{"formula": "In-Zn-O in the amorphous phase (In:Zn at. ratio 1:2)", "case": "O atom (of a hydroxyl; neighbours Zn at 1.95 Å (which has 4 O), Zn at 1.99 Å (4 O), Zn at 2.04 Å (4 O); H at 1.030 Å; 1.03 Å from the defect) at interstitial H (charge +1; as a hydroxyl; nearest metals Zn at 2.4 Å, Zn at 2.6 Å, Zn at 2.6 Å, Zn at 2.6 Å and Zn at 2.7 Å), 1 eV broadening, energy scale calibrated to ZnO's measured peak", "xc": "LAK with a full core hole on r²SCAN geometries", "remark": "such values missed their lab check; a learned potential made the glass; the structure isn't a minimum in HSE06", "onset of the O K-edge absorption (where the cross-section reaches 0.25 Mb) [eV]": 533.44, "centroid of the O K-edge absorption (over 528 to 548 eV) [eV]": 539.90, "peak energy of the O K-edge absorption (1st of 3 peaks) [eV]": 535.6, "peak energy of the O K-edge absorption (2nd of 3 peaks) [eV]": 540.2, "peak energy of the O K-edge absorption (3rd of 3 peaks) [eV]": 543.3}
{"formula": "a-InGaZnO4 (low density, 5.53 g/cc)", "case": "O atom (neighbours Ga at 1.82 Å (which has 4 O), Ga at 1.89 Å (4 O), Zn at 1.97 Å (4 O)), defect-free, quenched sample 7, 1 eV broadening, energy scale calibrated to ZnO's measured peak", "xc": "r²SCAN with a full core hole", "remark": "such values missed their lab check; a learned potential made the glass", "onset of the O K-edge absorption (where the cross-section reaches 0.25 Mb) [eV]": 532.74, "centroid of the O K-edge absorption (over 528 to 548 eV) [eV]": 538.57, "peak energy of the O K-edge absorption (the only peak) [eV]": 535.1}
{"formula": "amorphous In-Ga-Zn-O (In:Ga:Zn = 2:1:2)", "case": "O atom (neighbours Ga at 1.85 Å (which has 4 O), Ga at 1.85 Å (4 O), In at 2.31 Å (5 O); 2.44 Å from the defect) at an O vacancy (charge 0; the missing O was bonded to 2 In and 2 Ga; nearest metals In at 1.9 Å, Ga at 2.1 Å, Ga at 2.2 Å, In at 2.4 Å and Zn at 2.9 Å), 1 eV broadening, energy scale calibrated to ZnO's measured peak", "xc": "r²SCAN with half a core hole", "remark": "such values missed their lab check; a learned potential made the glass; it may ionize in a larger cell", "onset of the O K-edge absorption (where the cross-section reaches 0.25 Mb) [eV]": 531.42, "centroid of the O K-edge absorption (over 528 to 548 eV) [eV]": 538.75, "peak energy of the O K-edge absorption (1st of 3 peaks) [eV]": 533.9, "peak energy of the O K-edge absorption (2nd of 3 peaks) [eV]": 537.2, "peak energy of the O K-edge absorption (3rd of 3 peaks) [eV]": 546.2}
{"formula": "amorphous In-Ga-Zn-O (In:Ga:Zn = 1:1:2)", "case": "random O atom, defect-free", "xc": "LAK with a full core hole on r²SCAN geometries", "remark": "such values missed their lab check; a learned potential made the glass", "onset of the O K-edge absorption (where the cross-section reaches 0.25 Mb, with 1 eV broadening, calibrated to ZnO's measured peak, mean over the 3 sites where it's bonded to 1 In and 2 Zn) [eV]": 531.41, "onset of the O K-edge absorption (where the cross-section reaches 0.25 Mb, with 1 eV broadening, calibrated to ZnO's measured peak, mean over the 9 sites where it's bonded to 1 In and 3 Zn) [eV]": 531.93, "onset of the O K-edge absorption (where the cross-section reaches 0.25 Mb, with 1 eV broadening, calibrated to ZnO's measured peak, mean over the 3 sites where it's bonded to 4 Zn) [eV]": 532.10, "centroid of the O K-edge absorption (over 528 to 548 eV, with 1 eV broadening, calibrated to ZnO's measured peak, mean over 64 sites) [eV]": 538.51, "centroid of the O K-edge absorption (over 528 to 548 eV, with 1 eV broadening, calibrated to ZnO's measured peak, lowest of 64 sites) [eV]": 537.97, "centroid of the O K-edge absorption (over 528 to 548 eV, with 1 eV broadening, calibrated to ZnO's measured peak, highest of 64 sites) [eV]": 539.12}
{"formula": "amorphous In-Ga oxide (In:Ga = 2:1)", "case": "O atom (neighbours Ga at 1.80 Å (which has 4 O), Ga at 1.85 Å (4 O), In at 2.24 Å (6 O); 1.92 Å from the defect) at an O vacancy (charge +2; the missing O was bonded to 3 Ga; nearest metals Ga at 2.2 Å, Ga at 2.5 Å, Ga at 2.6 Å, Ga at 2.8 Å and Ga at 3.1 Å), 1 eV broadening, energy scale calibrated to ZnO's measured peak", "xc": "r²SCAN with a full core hole", "remark": "such values missed their lab check; a learned potential made the glass; the structure isn't a minimum in HSE06", "onset of the O K-edge absorption (where the cross-section reaches 0.25 Mb) [eV]": 532.31, "centroid of the O K-edge absorption (over 528 to 548 eV) [eV]": 538.93, "peak energy of the O K-edge absorption (1st of 3 peaks) [eV]": 533.9, "peak energy of the O K-edge absorption (2nd of 3 peaks) [eV]": 538.1, "peak energy of the O K-edge absorption (3rd of 3 peaks) [eV]": 546.5}
{"formula": "amorphous In-Ga-Zn oxide (In:Ga:Zn = 5:1:3)", "case": "O atom (neighbours Zn at 1.97 Å (which has 5 O), In at 2.12 Å (5 O), In at 2.14 Å (5 O), Zn at 2.27 Å (5 O)), defect-free, quenched sample 6, 1 eV broadening, energy scale calibrated to ZnO's measured peak", "xc": "r²SCAN with a full core hole", "remark": "such values missed their lab check; a learned potential made the glass", "onset of the O K-edge absorption (where the cross-section reaches 0.25 Mb) [eV]": 531.31, "centroid of the O K-edge absorption (over 528 to 548 eV) [eV]": 538.42, "peak energy of the O K-edge absorption (1st of 3 peaks) [eV]": 533.0, "peak energy of the O K-edge absorption (2nd of 3 peaks) [eV]": 536.0, "peak energy of the O K-edge absorption (3rd of 3 peaks) [eV]": 539.4}
{"formula": "Ga-Zn-O in the amorphous phase (Ga:Zn at. ratio 2:1)", "case": "O atom (neighbours Ga at 1.86 Å (which has 4 O), Ga at 1.87 Å (4 O), Ga at 1.91 Å (4 O)), defect-free, quenched sample 7, 1 eV broadening, energy scale calibrated to ZnO's measured peak", "xc": "LAK with a full core hole on r²SCAN geometries", "remark": "such values missed their lab check; a learned potential made the glass", "onset of the O K-edge absorption (where the cross-section reaches 0.25 Mb) [eV]": 532.95, "centroid of the O K-edge absorption (over 528 to 548 eV) [eV]": 539.04, "peak energy of the O K-edge absorption (1st of 2 peaks) [eV]": 535.2, "peak energy of the O K-edge absorption (2nd of 2 peaks) [eV]": 543.4}
{"formula": "amorphous In-Ga-Zn-O (In:Ga:Zn = 2:3:1)", "case": "O atom (neighbours Ga at 1.87 Å (which has 4 O), Ga at 1.88 Å (4 O), Ga at 1.92 Å (4 O); 2.9 Å from the defect) at an O vacancy (charge 0; the missing O was bonded to 1 In and 2 Ga; nearest metals Ga at 1.6 Å, In at 1.7 Å, Ga at 2.8 Å, Ga at 3.2 Å and Ga at 3.6 Å), 1 eV broadening, energy scale calibrated to ZnO's measured peak", "xc": "LAK with a full core hole on r²SCAN geometries", "remark": "such values missed their lab check; a learned potential made the glass; includes a lasting rearrangement of the glass", "onset of the O K-edge absorption (where the cross-section reaches 0.25 Mb) [eV]": 533.30, "centroid of the O K-edge absorption (over 528 to 548 eV) [eV]": 538.52, "peak energy of the O K-edge absorption (1st of 2 peaks) [eV]": 535.5, "peak energy of the O K-edge absorption (2nd of 2 peaks) [eV]": 537.8}
{"formula": "amorphous In-Ga-Zn-O (In:Ga:Zn = 1:4:1)", "case": "O atom (neighbours Ga at 1.80 Å (which has 4 O), Ga at 2.04 Å (5 O), In at 2.14 Å (6 O)), defect-free, quenched sample 1, 1 eV broadening, energy scale calibrated to ZnO's measured peak", "xc": "LAK with a full core hole on r²SCAN geometries", "remark": "such values missed their lab check; a learned potential made the glass", "onset of the O K-edge absorption (where the cross-section reaches 0.25 Mb) [eV]": 531.75, "centroid of the O K-edge absorption (over 528 to 548 eV) [eV]": 538.48, "peak energy of the O K-edge absorption (1st of 5 peaks) [eV]": 534.5, "peak energy of the O K-edge absorption (2nd of 5 peaks) [eV]": 538.1, "peak energy of the O K-edge absorption (3rd of 5 peaks) [eV]": 540.0, "peak energy of the O K-edge absorption (4th of 5 peaks) [eV]": 541.8}
{"formula": "amorphous In-Ga-Zn-O (In:Ga:Zn = 3:2:1)", "case": "O atom (neighbours Ga at 1.86 Å (which has 5 O), Zn at 2.01 Å (5 O), In at 2.13 Å (6 O)), defect-free, quenched sample 2, 1 eV broadening, energy scale calibrated to ZnO's measured peak", "xc": "r²SCAN with a full core hole", "remark": "such values missed their lab check; a learned potential made the glass", "onset of the O K-edge absorption (where the cross-section reaches 0.25 Mb) [eV]": 531.74, "centroid of the O K-edge absorption (over 528 to 548 eV) [eV]": 538.51, "peak energy of the O K-edge absorption (1st of 4 peaks) [eV]": 534.5, "peak energy of the O K-edge absorption (2nd of 4 peaks) [eV]": 536.4, "peak energy of the O K-edge absorption (3rd of 4 peaks) [eV]": 537.8, "peak energy of the O K-edge absorption (4th of 4 peaks) [eV]": 545.2}
{"formula": "Ga-Zn-O in the amorphous phase (Ga:Zn at. ratio 1:5)", "case": "O atom (neighbours Ga at 1.95 Å (which has 4 O), Zn at 1.95 Å (4 O), Zn at 1.96 Å (4 O), Zn at 2.02 Å (4 O)), defect-free, quenched sample 3, 1 eV broadening, energy scale calibrated to ZnO's measured peak", "xc": "LAK with a full core hole on r²SCAN geometries", "remark": "such values missed their lab check; a learned potential made the glass", "onset of the O K-edge absorption (where the cross-section reaches 0.25 Mb) [eV]": 532.51, "centroid of the O K-edge absorption (over 528 to 548 eV) [eV]": 538.74, "peak energy of the O K-edge absorption (1st of 3 peaks) [eV]": 534.9, "peak energy of the O K-edge absorption (2nd of 3 peaks) [eV]": 537.1, "peak energy of the O K-edge absorption (3rd of 3 peaks) [eV]": 543.0}
{"formula": "amorphous In-Ga-Zn-O (In:Ga:Zn = 2:1:3)", "case": "O atom (neighbours Ga at 1.79 Å (which has 4 O), In at 2.13 Å (5 O), In at 2.17 Å (4 O); 2.68 Å from the defect) at an O vacancy (charge 0; the missing O was bonded to 1 In, 2 Ga and 1 Zn; nearest metals Ga at 1.5 Å, In at 1.9 Å, Zn at 2.0 Å, Ga at 2.4 Å and In at 3.2 Å), 1 eV broadening, energy scale calibrated to ZnO's measured peak", "xc": "r²SCAN with a full core hole", "remark": "such values missed their lab check; a learned potential made the glass", "onset of the O K-edge absorption (where the cross-section reaches 0.25 Mb) [eV]": 531.57, "centroid of the O K-edge absorption (over 528 to 548 eV) [eV]": 538.51, "peak energy of the O K-edge absorption (1st of 4 peaks) [eV]": 533.0, "peak energy of the O K-edge absorption (2nd of 4 peaks) [eV]": 535.8, "peak energy of the O K-edge absorption (3rd of 4 peaks) [eV]": 538.0, "peak energy of the O K-edge absorption (4th of 4 peaks) [eV]": 541.7}
{"formula": "amorphous In-Zn oxide (In:Zn = 2:1)", "case": "O atom (neighbours Zn at 1.99 Å (which has 4 O), In at 2.09 Å (5 O), In at 2.14 Å (5 O), In at 2.21 Å (6 O)), defect-free, quenched sample 6, 1 eV broadening, energy scale calibrated to ZnO's measured peak", "xc": "r²SCAN with a full core hole", "remark": "such values missed their lab check; a learned potential made the glass", "onset of the O K-edge absorption (where the cross-section reaches 0.25 Mb) [eV]": 531.80, "centroid of the O K-edge absorption (over 528 to 548 eV) [eV]": 538.44, "peak energy of the O K-edge absorption (1st of 3 peaks) [eV]": 534.4, "peak energy of the O K-edge absorption (2nd of 3 peaks) [eV]": 536.2, "peak energy of the O K-edge absorption (3rd of 3 peaks) [eV]": 539.2}
{"formula": "amorphous In-Ga-Zn-O (In:Ga:Zn = 1:3:6)", "case": "O atom (neighbours Zn at 1.86 Å (which has 4 O), Zn at 1.89 Å (4 O), Zn at 1.89 Å (4 O)), defect-free, quenched sample 7, 1 eV broadening, energy scale calibrated to ZnO's measured peak", "xc": "LAK with a full core hole on r²SCAN geometries", "remark": "such values missed their lab check; a learned potential made the glass", "onset of the O K-edge absorption (where the cross-section reaches 0.25 Mb) [eV]": 531.57, "centroid of the O K-edge absorption (over 528 to 548 eV) [eV]": 538.69, "peak energy of the O K-edge absorption (1st of 4 peaks) [eV]": 533.1, "peak energy of the O K-edge absorption (2nd of 4 peaks) [eV]": 536.2, "peak energy of the O K-edge absorption (3rd of 4 peaks) [eV]": 542.3, "peak energy of the O K-edge absorption (4th of 4 peaks) [eV]": 545.4}
{"formula": "Ga-Zn-O in the amorphous phase (Ga:Zn at. ratio 5:1)", "case": "random O atom, defect-free", "xc": "LAK with a full core hole on r²SCAN geometries", "remark": "such values missed their lab check; a learned potential made the glass", "onset of the O K-edge absorption (where the cross-section reaches 0.25 Mb, with 1 eV broadening, calibrated to ZnO's measured peak, mean over the 6 sites where it's bonded to 3 Ga and 1 Zn) [eV]": 532.98, "centroid of the O K-edge absorption (over 528 to 548 eV, with 1 eV broadening, calibrated to ZnO's measured peak, mean over 64 sites) [eV]": 538.81, "centroid of the O K-edge absorption (over 528 to 548 eV, with 1 eV broadening, calibrated to ZnO's measured peak, lowest of 64 sites) [eV]": 538.07, "centroid of the O K-edge absorption (over 528 to 548 eV, with 1 eV broadening, calibrated to ZnO's measured peak, highest of 64 sites) [eV]": 539.68, "scatter (1σ) of the centroid of the O K-edge absorption (over 64 sites) [eV]": 0.27, "centroid of the O K-edge absorption (over 528 to 548 eV, with 1 eV broadening, calibrated to ZnO's measured peak, mean over the 27 sites where it's bonded to 2 Ga and 1 Zn) [eV]": 538.73}
{"formula": "amorphous In-Ga-Zn-O (In:Ga:Zn = 1:3:2)", "case": "O atom (of a hydroxyl; neighbours Zn at 2.08 Å (which has 4 O), Zn at 2.08 Å (4 O), In at 2.17 Å (6 O); H at 0.987 Å; 0.99 Å from the defect) at interstitial H (charge +1; as a hydroxyl; nearest metals Zn at 2.5 Å, Zn at 2.5 Å, In at 2.6 Å, In at 2.7 Å and In at 2.8 Å), 1 eV broadening, energy scale calibrated to ZnO's measured peak", "xc": "LAK with a full core hole on r²SCAN geometries", "remark": "such values missed their lab check; a learned potential made the glass", "onset of the O K-edge absorption (where the cross-section reaches 0.25 Mb) [eV]": 533.87, "centroid of the O K-edge absorption (over 528 to 548 eV) [eV]": 539.16, "peak energy of the O K-edge absorption (the only peak) [eV]": 536.7}
{"formula": "amorphous In-Ga-Zn oxide (In:Ga:Zn = 5:1:6)", "case": "O atom (neighbours Ga at 1.95 Å (which has 4 O), Zn at 1.98 Å (4 O), In at 2.14 Å (5 O), In at 2.27 Å (6 O)), defect-free, quenched sample 6, 1 eV broadening, energy scale calibrated to ZnO's measured peak", "xc": "r²SCAN with a full core hole", "remark": "such values missed their lab check; a learned potential made the glass", "onset of the O K-edge absorption (where the cross-section reaches 0.25 Mb) [eV]": 532.31, "centroid of the O K-edge absorption (over 528 to 548 eV) [eV]": 538.36, "peak energy of the O K-edge absorption (1st of 4 peaks) [eV]": 534.2, "peak energy of the O K-edge absorption (2nd of 4 peaks) [eV]": 536.8, "peak energy of the O K-edge absorption (3rd of 4 peaks) [eV]": 538.6, "peak energy of the O K-edge absorption (4th of 4 peaks) [eV]": 543.1}
{"formula": "In-Ga-O in the amorphous phase (In:Ga at. ratio 1:5)", "case": "O atom (neighbours Ga at 1.89 Å (which has 4 O), Ga at 1.93 Å (5 O), In at 2.25 Å (6 O), Ga at 2.26 Å (5 O)), defect-free, quenched sample 6, 1 eV broadening, energy scale calibrated to ZnO's measured peak", "xc": "r²SCAN with a full core hole", "remark": "such values missed their lab check; a learned potential made the glass", "onset of the O K-edge absorption (where the cross-section reaches 0.25 Mb) [eV]": 532.77, "centroid of the O K-edge absorption (over 528 to 548 eV) [eV]": 538.55, "peak energy of the O K-edge absorption (1st of 3 peaks) [eV]": 534.3, "peak energy of the O K-edge absorption (2nd of 3 peaks) [eV]": 538.0, "peak energy of the O K-edge absorption (3rd of 3 peaks) [eV]": 540.1}
{"formula": "amorphous In-Zn oxide (In:Zn = 5:1)", "case": "O atom (neighbours Zn at 1.97 Å (which has 4 O), In at 2.10 Å (5 O), Zn at 2.10 Å (4 O), In at 2.33 Å (6 O); 1.61 Å from the defect) at an O vacancy (charge +2; the missing O was bonded to 1 In and 2 Zn; nearest metals Zn at 2.0 Å, Zn at 2.1 Å, In at 2.3 Å, Zn at 3.2 Å and In at 3.6 Å), 1 eV broadening, energy scale calibrated to ZnO's measured peak", "xc": "LAK with a full core hole on r²SCAN geometries", "remark": "such values missed their lab check; a learned potential made the glass", "onset of the O K-edge absorption (where the cross-section reaches 0.25 Mb) [eV]": 531.22, "centroid of the O K-edge absorption (over 528 to 548 eV) [eV]": 538.31, "peak energy of the O K-edge absorption (1st of 3 peaks) [eV]": 532.9, "peak energy of the O K-edge absorption (2nd of 3 peaks) [eV]": 534.9, "peak energy of the O K-edge absorption (3rd of 3 peaks) [eV]": 541.4}
{"formula": "amorphous Ga-Zn oxide (Ga:Zn = 1:1)", "case": "mean spectrum of 8 random O atoms, defect-free, quenched sample 6, 1 eV broadening, energy scale calibrated to ZnO's measured peak", "xc": "r²SCAN with half a core hole", "remark": "such values missed their lab check; a learned potential made the glass", "onset of the O K-edge absorption (where the cross-section reaches 0.25 Mb) [eV]": 532.53, "centroid of the O K-edge absorption (over 528 to 548 eV) [eV]": 539.06, "peak energy of the O K-edge absorption (1st of 2 peaks) [eV]": 535.6, "peak energy of the O K-edge absorption (2nd of 2 peaks) [eV]": 537.5}
{"formula": "In-Ga-O in the amorphous phase (In:Ga at. ratio 1:1)", "case": "O atom (neighbours Ga at 1.89 Å (which has 5 O), Ga at 1.89 Å (4 O), In at 2.10 Å (5 O)), defect-free, quenched sample 6, 1 eV broadening, energy scale calibrated to ZnO's measured peak", "xc": "r²SCAN with a full core hole", "remark": "such values missed their lab check; a learned potential made the glass", "onset of the O K-edge absorption (where the cross-section reaches 0.25 Mb) [eV]": 531.96, "centroid of the O K-edge absorption (over 528 to 548 eV) [eV]": 538.59, "peak energy of the O K-edge absorption (1st of 2 peaks) [eV]": 534.6, "peak energy of the O K-edge absorption (2nd of 2 peaks) [eV]": 538.5}
{"formula": "Ga-Zn-O in the amorphous phase (Ga:Zn at. ratio 1:2)", "case": "O atom (neighbours Zn at 1.89 Å (which has 4 O), Zn at 2.02 Å (4 O), Zn at 2.07 Å (4 O), Zn at 2.16 Å (4 O)), defect-free, quenched sample 7, rearranged to a lower form, 1 eV broadening, energy scale calibrated to ZnO's measured peak", "xc": "LAK with a full core hole on r²SCAN geometries", "remark": "such values missed their lab check; a learned potential made the glass", "onset of the O K-edge absorption (where the cross-section reaches 0.25 Mb) [eV]": 531.43, "centroid of the O K-edge absorption (over 528 to 548 eV) [eV]": 538.35, "peak energy of the O K-edge absorption (1st of 4 peaks) [eV]": 533.7, "peak energy of the O K-edge absorption (2nd of 4 peaks) [eV]": 536.5, "peak energy of the O K-edge absorption (3rd of 4 peaks) [eV]": 541.6, "peak energy of the O K-edge absorption (4th of 4 peaks) [eV]": 545.3}
{"formula": "In-Ga-O in the amorphous phase (In:Ga at. ratio 3:1)", "case": "O atom (neighbours Ga at 1.90 Å (which has 6 O), In at 2.15 Å (5 O), In at 2.29 Å (6 O)), defect-free, quenched sample 6, 1 eV broadening, energy scale calibrated to ZnO's measured peak", "xc": "r²SCAN with half a core hole", "remark": "such values missed their lab check; a learned potential made the glass", "onset of the O K-edge absorption (where the cross-section reaches 0.25 Mb) [eV]": 530.83, "centroid of the O K-edge absorption (over 528 to 548 eV) [eV]": 538.58, "peak energy of the O K-edge absorption (1st of 3 peaks) [eV]": 532.5, "peak energy of the O K-edge absorption (2nd of 3 peaks) [eV]": 534.4, "peak energy of the O K-edge absorption (3rd of 3 peaks) [eV]": 539.2}
{"formula": "amorphous In-Ga-Zn oxide (In:Ga:Zn = 3:1:2)", "case": "O atom (neighbours In at 2.13 Å (which has 5 O), In at 2.17 Å (5 O), Zn at 2.20 Å (5 O), In at 2.22 Å (5 O)), defect-free, quenched sample 7, 1 eV broadening, energy scale calibrated to ZnO's measured peak", "xc": "r²SCAN with half a core hole", "remark": "such values missed their lab check; a learned potential made the glass", "onset of the O K-edge absorption (where the cross-section reaches 0.25 Mb) [eV]": 530.52, "centroid of the O K-edge absorption (over 528 to 548 eV) [eV]": 538.36, "peak energy of the O K-edge absorption (1st of 3 peaks) [eV]": 532.3, "peak energy of the O K-edge absorption (2nd of 3 peaks) [eV]": 537.3, "peak energy of the O K-edge absorption (3rd of 3 peaks) [eV]": 540.3}